First-principles data

W(NtBu)2(NMe2)2 adsorbed on bare Co(0001) (coverage 0.68 per nm², intact) was studied in vdW-DF2, where its shortest bond from adsorbate N to surface Co equals 2.19 Å.

Within transition-state theory on HSE06-D3(BJ)//r2SCAN+rVV10, the reaction [C5HF6O2]* + Mo(CO)6 → [C5HF6O2]Mo(CO)5* + CO at a full inhibitor layer of hexafluoroacetylacetone (enol) (bound by Hhfac + OH* → C5HO2F6* + H2O; 2.7 per nm²), less one molecule per cell, on a-Al2O3 with a surface OH coverage of 7.2 per nm² (1.11 nm² cell, gas at 10 Pa) (remark: not checked against measurements; one patch of a glass that a learned potential made; the slab has a lower form; with estimated vibrations) is found to have a log10 of the net rate per site in s⁻¹, ignoring competing reactions (150 °C) of -18.8, a log10 of the net rate per site in s⁻¹, ignoring competing reactions (250 °C) of -15.3 and a log10 of the net rate per site in s⁻¹, ignoring competing reactions (350 °C) of -12.8.

Within rev-vdW-DF2, CCHCHCHC(C)O on Ir(211) (remark: this method missed its lab check) is found to have a formation energy (against CH4(g), H2O(g) and H2(g)) of 5.97 eV.

an AbBcA BaCcB-stacked α-In2Se3 bilayer with the fourfold-coordinated sides facing outward (sites lettered from the bottom, anions in capitals) was studied in rev-vdW-DF2 with spin-orbit coupling (remark: not checked against measurements; a layer's own planes slip at some shifts, so it may keep its form only by symmetry), where its mean electrostatic potential at the upper layer's atoms minus the lower's equals 33.0 mV.

Within one-shot HSE06 on r2SCAN+rVV10 orbitals and geometries, a free-standing (110) slab of tetragonal (P42/nmc) ZrO2 with 6 cation layers (indexed on a 3.6 × 3.6 × 5.2 Å cell, 2×1 cell, bare, held to its symmetry) (remark: not checked against measurements) is found to have an energy of the crystal that it was cut from relative to the bulk monoclinic (P21/c) phase of 96.6 meV per cation.

the reaction SiH4* → SiH3* + H* on Si-terminated Mo3Si(110) was studied in optB88-vdW//rev-vdW-DF2 (remark: not checked against measurements), where its reaction energy (each species adsorbed separately) equals 0.25 eV.

N2 on NH2/NH-covered amorphous Si3N4 (4.3 and 4.3 per nm², respectively) (coverage 0.86 per nm², intact) was studied in r2SCAN+rVV10 (remark: one small patch, and a learned potential made the glass; the surface is metastable, as it has a lower form), where its deformation energy of the surface equals 0.00 eV, its deformation energy of the adsorbate equals 0.00 eV, its interaction energy of the deformed adsorbate and surface equals -0.17 eV, its nonlocal dispersion term of the adsorption energy equals -0.10 eV, its zero-point energy change on adsorption equals 0.02 eV and its highest harmonic wavenumber of the adsorbate equals 2429 cm-1.

Within binary-encounter-Bethe (BEB) theory on Hartree-Fock orbitals with an ωB97M-V threshold, gaseous GeCp(OH) (name: (cyclopentadienyl)(hydroxo)germanium) (remark: not checked against measurements) is found to have a total electron-impact ionization cross section at 70 eV of 16.0 Å², a total electron-impact ionization cross section at 100 eV of 15.5 Å², a total electron-impact ionization cross section at 200 eV of 12.2 Å², a total electron-impact ionization cross section at 500 eV of 7.15 Å² and a total electron-impact ionization cross section at 1000 eV of 4.33 Å².

Within r2SCAN, wurtzite Al0.67Sc0.33N with 2.08% Ca and 2.08% Hf on the cation sublattice (stress-free, one quasi-random Al30Sc16HfCaN48 cell) is found to have a longitudinal sound speed along c at open circuit of 8.45 km/s.

A surface Ni atom (bonded to 4 Si, and to As of the adsorbate; 0.1 Å above the adsorbate-free surface's top heavy atom) beside reacted AsH3 (split into AsH (on Ni and Si) and 2 × H (on Si)) on NiSi(010) (clean surface, Pnma indexing, b = shortest axis) (coverage 0.89 per nm²) was studied in RPBE ΔSCF on r2SCAN+rVV10 geometries (remark: its lab check passed, but had no case like this; the thin slab distorts; the surface is metastable, as it has a lower form; its calibration, in a metal, may not carry over; other products may be lower), where its core-level Ni 2p3/2 binding energy (from the Fermi level, calibrated to one measured line) equals 853.05 eV.

TiO2 in the anatase structure (stress-free, space group I41/amd, the ideal anatase cell's axes a ≤ b, single domain at 0 K and fixed strain) was studied in r2SCAN+rVV10 with its own Born charges and ε∞ (remark: this method missed its lab check), where its static permittivity along a equals 54.8, its static permittivity along b equals 54.8 and its static permittivity along c equals 26.6.

Within dielectric-dependent range-separated hybrid r2SCAN, free-standing 2H-WSe2 monolayer with an adsorbed Bi atom is found to have a most stable charge with Fermi level in mid gap of 0.00 e, a highest stable charge of 1 e and a lowest stable charge of 0.00 e.

Within PBE0-D3(BJ)/SMD//B3LYP-D4 with 12 explicit outer waters, the ionization equilibrium [TeO(HO2)(OH)4]⁻ ⇌ H⁺ + [TeO2(HO2)(OH)3]²⁻ in water (ligand, in any protonation state: peroxide) (remark: the same calculation in ωB97M-V/SMD missed its lab check; the method's mean absolute error on like measurements is 2.2 log units) is found to have a pKa at 25 °C of 8.7.

Within r2SCAN+rVV10, HfO2 (polar orthorhombic, Pca2_1) with Zr on 75% of cation sites, dopants filling adjacent cation planes in turn, the planes perpendicular to the orthorhombic c axis of the polar phase (stress-free, Zr24Hf8O64 cell, lowest unconstrained path found for polarization reversal in 32 formula units) (remark: not checked against measurements; its saddle is one of uniform reversal) is found to have a switching barrier of 51.0 meV per formula unit.

An O atom (bonded to 3 In and 1 Zn at 2.07 to 2.17 Å) in InGaZnO4 with an amorphous structure (defect-free, quenched sample 7) was studied in LAK on r2SCAN geometries (remark: such values missed their lab check; a learned potential made the glass), where its quadrupole coupling C_Q of ¹⁷O equals -1.79 MHz.

Within B2GP-PLYP-D3(BJ)//ωB97X-D3(BJ), gas-phase dissociative attachment (e + Co(CO)2(NO)(PH3) → CO + Co(CO)(NO)(PH3)⁻) (remark: not checked against measurements) is found to have a thermochemical threshold energy at 0 K of 0.66 eV.

the gas-phase dissociation MoCpCl(CO)3⁺ → MoCl(CO)3⁺ + Cp was studied in ωB97M-V//ωB97X-D3(BJ) (remark: not checked against measurements), where its dissociation energy at 0 K equals 4.25 eV.

The reaction C2H5* + H* → C2H6(g) (recombinative desorption) at an adatom and the nearest rest atom (N-C2H5 and Ga-H) on otherwise hydrogen-terminated GaN(0001) 2×2 surface with nitrogen adatoms (1.05 nm² cell) was studied in HSE06-D3(BJ)//r2SCAN+rVV10 (remark: not checked against measurements; the reference surface relaxed to a lower form), where its reaction energy (to the separated products) equals 2.30 eV, its reaction energy (to the adsorbed products, before desorption) equals 1.82 eV and its desorption energy of the gaseous product equals 0.48 eV.

Within transition-state theory on r2SCAN+rVV10, bis(ethylcyclopentadienyl)ruthenium adsorbed on a full inhibitor layer of 1,3-diisopropylimidazol-2-ylidene (bound by IiPr + H* → C9H17N2*; 0.7 per nm²) on amorphous SiO2 with 4.1 OH per nm² (1.45 nm² cell) (remark: not checked against measurements; one patch of a glass that a learned potential made; the slab has a lower form; with estimated vibrations) is found to have a Arrhenius activation energy of molecular desorption (250 °C) of 0.80 eV, a log10 of the prefactor of molecular desorption in s⁻¹ (250 °C) of 18.2, a log10 of the rate constant of molecular desorption in s⁻¹ (150 °C) of 8.6, a log10 of the rate constant of molecular desorption in s⁻¹ (250 °C) of 10.5 and a log10 of the rate constant of molecular desorption in s⁻¹ (350 °C) of 11.7.

the dissociation of Ta(NH2)I2* into Ta(NH)I2* and H* on N-terminated ε-TaN(10-11) was studied in r2SCAN+rVV10//rev-vdW-DF2 (remark: this method puts whole depositions too far uphill), where its reaction energy (each species adsorbed separately) equals -1.59 eV.

Within r2SCAN, an In atom (neighbours O at 2.03, 2.17, 2.26 and 2.32 Å; H at 1.76 Å; nearest metal Zn at 3.38 Å; 1.76 Å from the defect) at an O vacancy holding one H (charge -1; as H on metal; the missing O was bonded to 2 In, 1 Ga and 1 Zn; nearest metals In at 2.0 Å, Zn at 2.0 Å, Ga at 2.5 Å, In at 2.6 Å and Zn at 3.1 Å) in amorphous In-Ga-Zn oxide (In:Ga:Zn = 1:3:6) (remark: not checked against measurements; a learned potential made the glass; the structure isn't a minimum in HSE06; metals trap two of the electrons, and in HSE06 such forms are almost never as stable as charge +1; includes a lasting rearrangement of the glass; without the cell's charged background, about 0.2 eV higher per unit of positive charge; with the core hole its sign may differ) is found to have an initial-state In 1s binding-energy shift (relative to its element's mean in the defect-free film) of 0.28 eV and an initial-state In 1s binding-energy shift (relative to the same atom without the defect) of -0.17 eV.

Within r2SCAN+rVV10, polar orthorhombic (Pca21) HfO2 with Be on 3.12% of the cation sites and compensating vacancies on 1.56% of the O sites ((001) film at 0% biaxial strain, one quasi-random Hf31BeO63 cell) is found to have a mean Bader charge of Be of 1.76 e, a mean Bader charge of Hf of 2.73 e and a mean Bader charge of O of -1.37 e.

Within transition-state theory on r2SCAN-D4//PBE0-D3(BJ), the gas-phase reaction P(OMe)3 + H2O → P(OH)(OMe)2 + MeOH (remark: not checked against measurements; the barrier from the reactants' complex may be much higher) is found to have a log10 of the rate per molecule in s⁻¹ under 100 Pa of the co-reactant (200 °C) of -13.7, a log10 of the rate per molecule in s⁻¹ under 100 Pa of the co-reactant (300 °C) of -10.9 and a log10 of the rate per molecule in s⁻¹ under 100 Pa of the co-reactant (400 °C) of -9.0.

Within HSE06 on r2SCAN geometries, an In atom (bonded to 6 O at 2.13 to 2.34 Å) (the lower in coupling of 2 such) in amorphous mixed oxide of indium, gallium and zinc in the atomic proportions 5:1:3 (defect-free, quenched sample 2) (remark: such values missed their lab check, which had only other elements; a learned potential made the glass) is found to have a quadrupole coupling C_Q of ¹¹⁵In of -133 MHz.

Within HSE06 (partly with r2SCAN force constants) + T-matrix and Boltzmann transport, an interstitial fluorine atom in silicon (charge -1, no free-carrier scattering) (remark: the same calculation in r2SCAN missed its lab check on dopants that give free carriers) is found to have a lattice thermal conductivity at 300 K (1e17 defects/cm³) of 174 W/(m K), a lattice thermal conductivity at 300 K (1e18 defects/cm³) of 171 W/(m K), a lattice thermal conductivity at 300 K (1e19 defects/cm³) of 157 W/(m K), a lattice thermal conductivity at 300 K (1e20 defects/cm³) of 112 W/(m K) and a lattice thermal conductivity at 300 K (1e21 defects/cm³) of 59.6 W/(m K).

Within HSE06, vacancy-compensated Sr-doped Pca2₁ Hf0.25Zr0.75O2, Sr on 3.12% of cation sites and vacancies on 1.56% of O sites (stress-free, one quasi-random Zr24Hf7SrO63 cell) (remark: not checked against measurements) is found to have a Hill bulk modulus of 201 GPa and a Hill shear modulus of 103 GPa.

An interstitial copper atom in YAl3N4 (#8) (an ordered alloy) was studied in r2SCAN (remark: this charge state isn't settled), where its distance from the Cu atom to its nearest neighbour, N (charge +1) equals 1.83 Å and its distance from the Cu atom to its nearest neighbour, N (charge -1) equals 2.18 Å.

An O atom (bonded to 3 In and 1 Zn; 3.16 Å from the defect) at interstitial H (charge -1; as a hydroxyl; nearest metals In at 2.6 Å, Zn at 2.6 Å, In at 2.7 Å, Zn at 2.7 Å and In at 2.8 Å) in amorphous mixed oxide of indium, gallium and zinc in the atomic proportions 5:1:6 was studied in r2SCAN (remark: such values missed their lab check; a learned potential made the glass; the structure isn't a minimum in HSE06; it may ionize in a larger cell; metals trap two of the electrons, and in HSE06 such forms are almost never as stable as charge +1; the sign means little, as η is near 1), where its quadrupole coupling C_Q of ¹⁷O equals -1.71 MHz and its field-gradient asymmetry η equals 0.96.

gaseous Se(iPr)2 (name: diisopropylselenium) was studied in r2SCAN-D4//ωB97X-D3(BJ) (remark: not checked against measurements; the ion is at best metastable), where its adiabatic electron affinity (the anion is in loosely held pieces) equals -0.22 eV and its anion vertical detachment energy (the anion is in loosely held pieces) equals 1.90 eV.

an antiparallel bilayer of InSe in AbbA AccA stacking (sites lettered from the bottom, anions in capitals) was studied in r2SCAN+rVV10 (remark: not checked against measurements), where its energy relative to AbbA BaaB stacking equals 84.45 meV per unit cell and its interlayer spacing between the facing atomic planes equals 3.878 Å.

Within PBEsol on r2SCAN+rVV10 geometries, the 180° DW on (11-20) in wurtzite-type Al0.750Yb0.250N (the armchair inversion boundary, one random arrangement of 240 sites) (remark: not checked against measurements) is found to have a wall energy of 242 mJ/m² and a mean barrier for the wall to move one step, held flat of 174 mJ/m².

Within r2SCAN, a free-standing [001] nanowire (d = 1.72 nm) of copper dialuminide (#140) (78 atoms per repeat, as Al52Cu26, 300 K, current along the wire, by projection on atomic spheres) (remark: the k-mesh may miscount a channel) is found to have a share of the ballistic conductance (on the undercoordinated atoms) of 42.0 %.